{"formula": "tungsten (110) substrate carrying an adsorbed layer of atomic fluorine", "case": "simulation cell of 1.14 nm² in the surface plane", "xc": "RPBE//rev-vdW-DF2", "mean formation energy per adsorbate (16.7 per nm², against F2(g)) [eV]": -3.28, "mean formation energy per adsorbate (17.6 per nm², against F2(g)) [eV]": -3.23, "mean formation energy per adsorbate (19.3 per nm², against F2(g)) [eV]": -2.98}
{"formula": "aqueous cleavage of the Ti-N bond of Ti(OH)3-NHTi(OH)3 (a cluster model of the oxidised surface of a nitride of Ti) by two HF", "case": "via initial addition of the incoming ligand to the metal, 1 M etchant as a preformed complex, 3 added explicit waters", "xc": "ωB97M-V/SMD//B3LYP-D4", "remark": "this method missed its lab check; includes the metal's uptake of water; the metal may hold too few waters; forms with a further bridge, which can be much lower, were left out", "electronic energy of the reactant complex relative to the separated reactants [kJ/mol]": -120.5, "electronic energy of the first transition state relative to the separated reactants (Ti-F forms and H transfer) [kJ/mol]": -108.2, "electronic energy of the first intermediate relative to the separated reactants (with the bond whole and a new group other than water on the metal) [kJ/mol]": -159.4, "electronic energy of the second transition state relative to the separated reactants (Ti-F forms) [kJ/mol]": -148.7, "electronic energy of the second intermediate relative to the separated reactants (with the bond whole and a new group other than water on the metal) [kJ/mol]": -187.1, "electronic energy of the product complex relative to the separated reactants [kJ/mol]": -222.8}
{"formula": "W on Pt's site in free-standing monolayer 1T-PtSe2", "xc": "hybrid DFT (HSE06)", "remark": "such values missed their lab check", "transition level above valence band (+1/0) [eV]": 0.67, "transition level below conduction band (+1/0) [eV]": 1.31, "transition level relative to the vacuum level (+1/0) [eV]": -5.47, "transition level above valence band (0/-1) [eV]": 1.52, "transition level below conduction band (0/-1) [eV]": 0.45, "transition level relative to the vacuum level (0/-1) [eV]": -4.61}
{"formula": "a-InGaZnO4 (cooling rate 270 K/ps)", "case": "O atom (of a hydroxyl; neighbours Zn at 2.04 Å (which has 5 O), In at 2.22 Å (6 O); H at 0.972 Å; 0.97 Å from the defect) at interstitial H (charge +1; as a hydroxyl; nearest metals Zn at 2.5 Å, Ga at 2.6 Å, In at 2.6 Å, Zn at 2.9 Å and In at 3.1 Å)", "xc": "HSE06 ΔSCF on r2SCAN geometries", "remark": "a learned potential made the glass; without the cell's charged background, about 0.2 eV higher per unit of positive charge", "core-level O 1s binding-energy shift (relative to its element's mean in the defect-free film) [eV]": 0.85}
{"formula": "gas-phase ion-pair formation e⁻ + GaMe2(dmae) → GaMe2⁻ + dmae⁺ (rearranged) + e⁻", "case": "dmae: 2-dimethylaminoethoxo", "xc": "ωB97M-V//ωB97X-D3(BJ)", "remark": "not checked against measurements", "thermochemical threshold energy at 0 K [eV]": 8.58}
{"formula": "CH3N(a) → CH3(a) + N(a) on the Cu(111) facet", "xc": "RPBE//rev-vdW-DF2", "remark": "not checked against measurements", "reaction energy (each species adsorbed separately) [eV]": 1.56}
{"formula": "free-standing (001) slab of monoclinic (P21/c) ZrO2 with 6 cation layers", "case": "27 Å² surface cell, 1 × (one O swapped for 2 Cl) on each of the top and bottom faces", "xc": "one-shot HSE06 on r2SCAN+rVV10 orbitals and geometries", "remark": "not checked against measurements; the k-mesh can miss a band edge", "electron affinity (from the bulk band edge, mean of both faces) [eV]": 3.82}
{"formula": "Si dangling bond back-bonded to two O atoms and one Si atom near the SiO2/Si0.75Ge0.25(110) interface (Si0.75Ge0.25 strained to Si)", "case": "1.4 Å into the amorphous SiO2 from interface 1, total charge 0, reaction: Si-H → bare Si + H in a nearby bond", "xc": "DFT (r2SCAN)", "remark": "one path at one site in one model; the bonds that change differ from those named; the same calculation in HSE06 missed its lab check", "reaction energy (final less initial state) [eV]": 2.55}
{"formula": "initially clean NiAl(110) after adsorption of 4.3 Br atoms per nm²", "case": "reaction Br(g) → Br(surface), lateral cell area of 0.92 nm²", "xc": "RPBE//r2SCAN+rVV10", "remark": "r2SCAN+rVV10 missed its lab check", "mean reaction energy (from zero up to this coverage) [eV]": -2.35}
{"formula": "gaseous MgCl(NHtBu)", "case": "name: (tert-butylamido)chloromagnesium", "xc": "binary-encounter-Bethe (BEB) theory on Hartree-Fock orbitals with an ωB97M-V threshold", "remark": "not checked against measurements", "total electron-impact ionization cross section at 10 eV [Å²]": 0.360, "total electron-impact ionization cross section at 12 eV [Å²]": 0.787, "total electron-impact ionization cross section at 15 eV [Å²]": 2.66, "total electron-impact ionization cross section at 20 eV [Å²]": 6.85, "total electron-impact ionization cross section at 30 eV [Å²]": 12.8, "total electron-impact ionization cross section at 50 eV [Å²]": 17.6}
{"formula": "(CH3)3CNH2 adsorbed on the Ni(111) surface", "xc": "RPBE//rev-vdW-DF2", "remark": "the same calculation in rev-vdW-DF2 missed its lab check", "adsorption energy (negative if bound) [eV]": -0.20, "formation energy (against CH4(g), NH3(g) and H2(g)) [eV]": 3.12}
{"formula": "amorphous Si3N4 with 4.3 NH2 and 4.3 NH per 100 Å² of surface", "case": "reaction N-H* + Mo(NMe2)4 → N-Mo(NMe2)3* + HNMe2 (Mo(NMe2)4 = tetrakis(dimethylamido)molybdenum) at a full inhibitor layer of acetic acid (bound by AcOH + NH2* → C2H3O2* + NH3; 4.3 per nm²), less one molecule per cell,, 10 Pa gas pressure, 1.16 nm² cell", "xc": "transition-state theory on HSE06-D3(BJ)//r2SCAN+rVV10", "remark": "not checked against measurements; its edge-sharing tetrahedra may be unusually reactive; its electronic state is in doubt; one patch of a glass that a learned potential made; the slab has a lower form; with estimated vibrations", "log10 of the reverse rate constant in s⁻¹ (250 °C)": 1.6}
{"formula": "a-HfO2/a-InGa3Zn2O8 interface with a nearby oxygen vacancy", "case": "5.5 Å into the amorphous HfO2 from interface 2, total charge 0, reaction: the O vacancy + H2 → 2 H on its cations", "xc": "hybrid DFT (HSE06)", "remark": "one path at one site in one model; the start was held apart, and is no minimum; the H2 is bound to the site; may include a change elsewhere in the stack; the path dips below its start; not checked against measurements", "energy of the initial state relative to the neutral site alone and H2 in the gas [eV]": 0.81}
{"formula": "LuPtGa", "sg": "Pnma", "case": "geometry optimized at the r²SCAN level, axis convention b < a < c", "xc": "r2SCAN + SOC + Boltzmann transport with a constant mean free path", "remark": "the same calculation in r2SCAN missed its lab check; a component's sign depends on the scattering that is assumed; so anisotropic that a polycrystal's value can lie far from the mean", "ordinary weak-field Hall coefficient at 295 K (negative if electron-like) (field along a) [×10⁻¹⁰ m³/C]": 2.40, "ordinary weak-field Hall coefficient at 295 K (negative if electron-like) (field along b) [×10⁻¹⁰ m³/C]": -0.413, "ordinary weak-field Hall coefficient at 295 K (negative if electron-like) (field along c) [×10⁻¹⁰ m³/C]": -0.565, "ordinary weak-field Hall coefficient at 295 K (negative if electron-like) (averaged over directions) [×10⁻¹⁰ m³/C]": 0.476}
{"formula": "clean Si0.75Ge0.25(001)-(2×1) at the in-plane lattice constant of Si (−1.0% strain)", "case": "reaction AsH3(g) → AsH2* + H* (dissociative adsorption) at the two atoms of one dimer (bare Ge and bare Ge), 2.36 nm² slab cell", "xc": "transition-state theory on rev-vdW-DF2//r2SCAN+rVV10", "remark": "r2SCAN+rVV10 missed its lab check on barriers; one random arrangement of the alloy", "log10 of the rate of crossing the barrier in s⁻¹ (from the gas at 1 Torr, per free site, 400 °C)": 1.6, "log10 of the rate of crossing the barrier in s⁻¹ (from the gas at 1 Torr, per free site, 600 °C)": 1.8, "log10 of the rate of crossing the barrier in s⁻¹ (from the gas at 1 Torr, per free site, 800 °C)": 2.0, "log10 of the rate of crossing the barrier in s⁻¹ (from the gas at 1 Torr, per free site, 1000 °C)": 2.2}
{"formula": "WSi2", "sg": "I4/mmm", "case": "isolated [001] nanowire with a diameter of 0.44 nm, made, 9 atoms/cell, cell formula W3Si6", "xc": "PBEsol on rescaled r2SCAN geometries", "remark": "this method missed its lab check on elements' work functions; partly reconstructed from the ideal cut", "work function [eV]": 4.27}
{"formula": "4H-SiC(0001), with one OH on each top Si atom", "case": "band of the bend of OH bonded to Si (the higher in wavenumber of 2 such; one mode per cell), 1.0 nm² cell", "xc": "rev-vdW-DF2", "remark": "an idealized termination", "harmonic wavenumber [cm-1]": 1056}
{"formula": "additional O atom in a-Al60Ti40", "case": "no ZPVE, mean of per-cell values", "xc": "RPBE on rescaled r2SCAN geometries", "remark": "not checked against measurements; for H in metallic glasses such barriers are mostly above the measured ones; a learned potential made the glass", "activation energy of permeation (per atom, from triplet O2 gas) [eV]": -2.50, "activation energy of diffusion [eV]": 1.68}
{"formula": "AlN", "case": "point defect Na(i), q = +1, without phonon-carrier scattering, orientational average", "xc": "r2SCAN + T-matrix and Boltzmann transport", "remark": "this method missed its lab check on dopants that give free carriers; the defect's scattering is probably a little low", "threshold defect concentration (lowering the lattice thermal conductivity at 300 K by 10%) [cm⁻³]": 1.3e+19, "threshold defect concentration (lowering the lattice thermal conductivity at 300 K by 50%) [cm⁻³]": 2.1e+20}
{"formula": "amorphous 1:1:2 indium-gallium-zinc oxide", "case": "H atom (neighbours Zn at 1.72 Å (which has 3 O), In at 2.02 Å (5 O); nearest O at 2.49 and 2.64 Å) at an O vacancy holding one H (charge -1; as H on metal; the missing O was bonded to 2 In and 2 Zn; nearest metals In at 1.7 Å, Zn at 1.9 Å, Zn at 2.0 Å, Zn at 2.6 Å and Zn at 3.3 Å)", "xc": "HSE06 on r2SCAN geometries", "remark": "such values missed their lab check, which had only other elements; a learned potential made the glass; it may ionize in a larger cell; metals trap two of the electrons, and in HSE06 such forms are almost never as stable as charge +1; includes a lasting rearrangement of the glass", "quadrupole coupling C_Q of ²H [MHz]": 0.059, "field-gradient asymmetry η": 0.14}
{"formula": "scandium-doped HfO2, monoclinic P21/c polymorph, 12.5% cation-site substitution, 3.12% of O sites vacant as compensation", "case": "+2% biaxial strain relative to the polar phase's (111) plane, lowest-energy orientation for this phase, one Hf28Sc4O62 SQS cell", "xc": "r2SCAN+rVV10", "remark": "not checked against measurements", "mean static permittivity (at fixed strain)": 18.0, "static permittivity normal to the film (at fixed strain, with its long axis at about 55° to the film's normal, its twofold axis at about 55° to the film's normal and the normal within its obtuse angle)": 19.2, "mean optical permittivity": 4.64, "lowest principal static permittivity (at fixed strain)": 15.5, "middle principal static permittivity (at fixed strain)": 19.1, "highest principal static permittivity (at fixed strain)": 19.3}
{"formula": "bare wz-ZnO(10-10) surface", "case": "reaction WF6 → WF5* + F* (dissociative adsorption), 1.34 nm² slab cell", "xc": "transition-state theory on ωB97M-V//r2SCAN+rVV10", "remark": "r2SCAN+rVV10 missed its lab check on barriers", "log10 of the rate constant of crossing the barrier in s⁻¹ (from the adsorbed state, 100 °C)": 8.0, "log10 of the rate constant of crossing the barrier in s⁻¹ (from the adsorbed state, 200 °C)": 9.1, "log10 of the rate constant of crossing the barrier in s⁻¹ (from the adsorbed state, 300 °C)": 9.8, "log10 of the rate constant of crossing the barrier in s⁻¹ (from the adsorbed state, 400 °C)": 10.3}
{"formula": "hydrogen adatom on oxygen-precovered iridium (111) (9.7 × 10¹⁴ O atoms/cm²)", "case": "simulation cell of 1.03 nm² in the surface plane", "xc": "rev-vdW-DF2", "remark": "the layer rearranges into a higher form than its reference, and a lower one may exist; the search may have missed a lower arrangement of the layer", "net Bader charge on the adsorbate [e]": -0.04, "work function change on adsorption [eV]": 0.01, "highest harmonic wavenumber of the adsorbate [cm-1]": 2121}
{"formula": "bare, unpassivated (100) MgO", "case": "surface Mg atom (bonded to 5 O, and to Cl of the adsorbate; 0.3 Å above the adsorbate-free surface's top heavy atom) beside reacted SiMe3Cl (split into C3H9Si (on O) and Cl (on Mg)), adsorbed at an areal density of 0.71/nm²", "xc": "HSE06 ΔSCF on r2SCAN+rVV10 geometries", "remark": "its lab check passed, but had no case like this; its calibration, in a metal, may not carry over; other products may be lower", "core-level Mg 2p3/2 binding energy (from the vacuum level of the adsorbate-free surface, calibrated to one measured line) [eV]": 53.45}
{"formula": "otherwise H-covered Si(001)-2×1", "case": "reaction CH3* + H* → CH4(g) (recombinative desorption) at neighbouring atoms of two dimers in one row (Si-CH3 and Ge-H), 2.36 nm² cell", "xc": "transition-state theory on rev-vdW-DF2//r2SCAN+rVV10", "remark": "r2SCAN+rVV10 missed its lab check on barriers; a state with two lone dangling bonds may have a lower, spin-polarized form", "log10 of the rate constant of crossing the barrier in s⁻¹ (400 °C)": -5.2, "log10 of the rate constant of crossing the barrier in s⁻¹ (600 °C)": -1.0, "log10 of the rate constant of crossing the barrier in s⁻¹ (800 °C)": 1.7, "log10 of the rate constant of crossing the barrier in s⁻¹ (1000 °C)": 3.5}
{"formula": "gas-phase reaction InMe3(CO) → InMe3 + CO", "xc": "r2SCAN-D4//PBE0-D3(BJ)", "remark": "this method missed its lab check", "bond dissociation enthalpy at 298 K [kJ/mol]": 18.8}
{"formula": "elementary step SiHF* + * → SiF* + H* on tetragonal MoSi2(112) with Si termination", "xc": "rev-vdW-DF2", "remark": "this method missed its lab check; the surface itself rearranges", "activation barrier from the adsorbed reactant [eV]": 0.64}
{"formula": "the gas-phase protolysis Ni(CH2CHCH2)2 + HCl → Ni(CH2CHCH2)Cl + CH3CHCH2", "xc": "ωB97X-D3(BJ)", "reaction entropy at 298 K and 1 bar [J/(mol K)]": 60.8, "zero-point contribution to the reaction enthalpy [kJ/mol]": 9.2}
{"formula": "bare Rh(111) slab", "case": "O atom (in CO; bonded to C) of the adsorbed product of the step Ru(dmbd)(CO)3 → Ru(dmbd)(CO)2* + CO* (dmbd = 2,3-dimethylbutadiene), adsorbed at an areal density of 1.01/nm²", "xc": "RPBE ΔSCF on r2SCAN+rVV10 geometries", "remark": "not checked against measurements; the product may have lower forms", "core-level O 1s binding-energy shift (relative to O bonded to C in gaseous Ru(dmbd)(CO)3, after adding the adsorbate-free surface's work function) [eV]": -3.61}
{"formula": "gaseous Sn(hmds)", "case": "name: (bis(trimethylsilyl)amido)tin", "xc": "B2GP-PLYP-D3(BJ)//ωB97X-D3(BJ)", "remark": "not checked against measurements", "vertical ionization energy [eV]": 6.01, "adiabatic ionization energy [eV]": 5.66, "vertical electron affinity [eV]": 0.74, "adiabatic electron affinity [eV]": 1.05, "anion vertical detachment energy [eV]": 1.23}
{"formula": "aqueous cleavage of the In-O bond of In(OH)2(H2O)-OZn(OH)(H2O)2 (a cluster model of an oxide of In, Ga, Zn or Sn, such as IGZO or ITO) by water", "case": "microsolvated by 3 additional waters, hydrolysis in pure water", "xc": "ωB97M-V/SMD//B3LYP-D4", "remark": "this method missed its lab check; includes the metal's uptake of water; the metal may hold too few waters; forms with a further bridge, which can be much lower, were left out", "electronic energy of the reactant complex relative to the separated reactants [kJ/mol]": -73.5, "electronic energy of the transition state relative to the separated reactants (In-O breaks) [kJ/mol]": -28.5, "electronic energy of the product complex relative to the separated reactants [kJ/mol]": -48.9}
{"formula": "one V atom on a free-standing 1H-MoSe2 monolayer with a top-bottom Se vacancy pair at the closest possible separation", "xc": "RPBE on r2SCAN+rVV10 geometries", "remark": "the same calculation in r2SCAN+rVV10 missed its lab check", "binding energy (at its deepest site, against the free atom, positive if bound) [eV]": 3.37, "energy relative to the free atom (at the transition state for passing through) [eV]": -1.78, "energy relative to an adatom on the pristine sheet (at its deepest site) [eV]": -1.81, "energy relative to an adatom on the pristine sheet (at the transition state for passing through) [eV]": -0.23}